DFT results

Q: What does r2SCAN give for ZrNiBe in P6_3/mmc, hexagonal?
A: The density is 6.32 g/cm³, the cohesive energy is 5.03 eV/atom and the states at Fermi level is 0.766 per eV per atom.

Q: What does r2SCAN+D4 give for AlPS4 in P222, orthorhombic?
A: The density is 2.02 g/cm³ and the energy above competing phases is 20 meV/atom.

Task: estimate the r2SCAN result for Sc2WO6 in Pbcn, orthorhombic.
Answer: density 5.91 g/cm³, energy above competing phases -6 meV/atom and cohesive energy 6.88 eV/atom

Task: estimate the r2SCAN+rVV10 result for AgAu3O6 in P1, triclinic.
Answer: density 10.30 g/cm³, energy above competing phases 44 meV/atom and cohesive energy 3.33 eV/atom

Task: estimate the r2SCAN result for NaLi5Sb2 in P-4m2, tetragonal.
Answer: density 3.21 g/cm³, energy above competing phases 64 meV/atom and cohesive energy 2.41 eV/atom

Q: What does r2SCAN+rVV10 give for UO3 in P-3m1, trigonal?
A: The density is 8.65 g/cm³, the energy above competing phases is 122 meV/atom and the cohesive energy is 6.76 eV/atom.
In experiments on UO3 (γ, monoclinic), the density is 8.01 g/cm³.

Task: estimate the r2SCAN result for SmCu2Ge2 in I4/mmm, tetragonal.
Answer: density 8.21 g/cm³, energy above competing phases -87 meV/atom and states at Fermi level 0.24 per eV per atom

Task: estimate the r2SCAN result for Li4PdH4 in R-3m, rhombohedral.
Answer: density 2.51 g/cm³, energy above competing phases 51 meV/atom and cohesive energy 2.61 eV/atom

Task: estimate the r2SCAN+rVV10 result for NiTiTe5 in Cmcm, orthorhombic (spin polarisation off).
Answer: density 6.82 g/cm³, cohesive energy 3.61 eV/atom and states at Fermi level 0.389 per eV per atom

Q: What does r2SCAN give for Ni2In-type MnCoGe?
A: The density is 8.10 g/cm³, the energy above competing phases is 67 meV/atom, the cohesive energy is 4.12 eV/atom and the states at Fermi level is 0.37 per eV per atom.

Task: estimate the r2SCAN result for NiGeS in Pca21.
Answer: density 6.11 g/cm³, energy above competing phases -48 meV/atom and cohesive energy 4.24 eV/atom

Task: estimate the r2SCAN+rVV10 result for Sr3In8Pb2Te3 in P4/mmm.
Answer: density 6.55 g/cm³, cohesive energy 3.22 eV/atom and states at Fermi level 0.274 per eV per atom